the gas-phase reaction ZnCl(acac) → ZnCl + acac (acac: acetylacetonato) was studied in a collision-limit estimate on r2SCAN-D4//PBE0-D3(BJ) (remark: not checked against measurements), where its log10(k∞,max/s⁻¹) at 200 °C equals -24.0, its log10(k∞,max/s⁻¹) at 300 °C equals -16.4 and its log10(k∞,max/s⁻¹) at 400 °C equals -11.0.
An In atom (bonded to 5 O; to 6 O without the defect; 2.94 Å from the defect) at interstitial H (charge -1; as a hydroxyl; nearest metals Ga at 2.2 Å, Zn at 2.4 Å, Ga at 2.4 Å, In at 2.9 Å and Ga at 3.0 Å) in amorphous InGaZnO4 was studied in HSE06 on r2SCAN geometries (remark: such values missed their lab check, which had only other elements; a learned potential made the glass; metals trap two of the electrons, and in HSE06 such forms are almost never as stable as charge +1; includes a lasting rearrangement of the glass), where its ¹¹⁵In C_Q equals -197 MHz.
Within HSE06 on r2SCAN geometries, SiGe (F-43m) with C on 6.25% of the Ge sites (1.5×10²¹ cm⁻³) (ordered alloy, periodic array of neutral dopants, at the undoped r2SCAN lattice, no spin-orbit coupling) (remark: not checked against measurements) is found to have a conduction-band velocity normalised to the undoped value, after correction for supercell folding, at the energy to which one electron per dopant would fill the band of 0.96, an unfolded conduction-band spectral weight at the Fermi level expected for one electron per dopant of 89 %, a C character of the CB (at E$_{F}$ for 1 e⁻ per dopant) of 2.5 % and a conduction-band character from the original atom on the dopant site before substitution, at the one-electron-per-dopant Fermi level of 3.3 %.
Within transition-state theory on rev-vdW-DF2//r2SCAN+rVV10, the reaction N-H* + WCl5 → N-WCl4* + HCl (first ligand exchange) on β-Si$_{3}$N$_{4}$(0001) with mixed NH$_{2}$ (6.0 per nm²) and NH (6.0 per nm²) termination (1.50 nm² simulation cell) (remark: r2SCAN+rVV10 missed its lab check on barriers; a lower path may exist) is found to have a log10 of the number of barrier crossings per second per free site from the gas at 1 Torr, 400 °C of 4.4, a log10 of the rate coefficient in s⁻¹ for the barrier crossing out of an intermediate at 100 °C of 5.5, a log10 of the rate coefficient in s⁻¹ for the barrier crossing out of an intermediate at 200 °C of 7.0, a log10 of the rate coefficient in s⁻¹ for the barrier crossing out of an intermediate at 300 °C of 7.9 and a log10 of the rate coefficient in s⁻¹ for the barrier crossing out of an intermediate at 400 °C of 8.6.
Within HSE06 on r2SCAN geometries, an In atom (bonded to 6 O; to 5 O without the defect; 3.79 Å from the defect) at an O vacancy (charge 0; the missing O was bonded to 1 In, 1 Ga and 1 Zn; nearest metals Ga at 1.5 Å, In at 1.7 Å, Zn at 2.3 Å, In at 3.2 Å and Zn at 3.4 Å) in amorphous In-Ga-Zn-O (In:Ga:Zn = 4:2:3) (remark: such values missed their lab check, which had only other elements; a learned potential made the glass) is found to have a ¹¹⁵In C_Q of 197 MHz.
One impact of a neutral 50 eV Ar atom on bare Si(100) p(2x2) slab with tilted dimers (incident at 30° from the normal, on a line that passes 0.40 Å from Si 0.7 Å below the top and 1.33 Å from Si 1.4 Å below the top, slab at 0 K, at the moment of the greatest force on the projectile) was studied in r2SCAN+rVV10 on r2SCAN geometries (remark: not checked against measurements; one trajectory, not a mean), where its potential energy referenced to the undisturbed surface and a distant projectile equals 20.49 eV.
Within RPBE, Ga on Ru's site in B2 RuAl [Pm-3m] (remark: not checked against measurements) is found to have a diagonal component of the isotropic elastic dipole tensor, P$_{11}$ = P$_{22}$ = P$_{33}$ (positive for lattice expansion) of 4.0 eV.
Within RPBE, boundary diffusion of Cu in hcp Ru along the (10-12)[1-210] symmetric tilt boundary (remark: the same calculation in r2SCAN missed its lab check) is found to have an Arrhenius activation energy for diffusion along [1-210], including any point-defect formation term of 3.39 eV and an Arrhenius activation energy for diffusion along [10-1-1], including any point-defect formation term of 3.64 eV.